First-principles data

| Formula | Symmetry | Functional | Remark | Result |
|---|---|---|---|---|
| TiNbRu4Al2 | R-3m | GGA-PBEsol | - | DOS near EF (about ±0.2 eV) 0.568 states/eV per atom |
| Y3Sc4N7 | C2/m | PET-OMat-S+D3(BJ) (machine-learned potential) | - | compression modulus 179 GPa |
| chromium molybdenum carbide CrMoC2 | #166 | RPBE | - | net spin moment 0.4 μB per atom |
| Ca4CSI2 | #12 | GGA-PBE | without LO-TO splitting | highest-frequency Γ mode without LO–TO splitting 419 cm^-1 |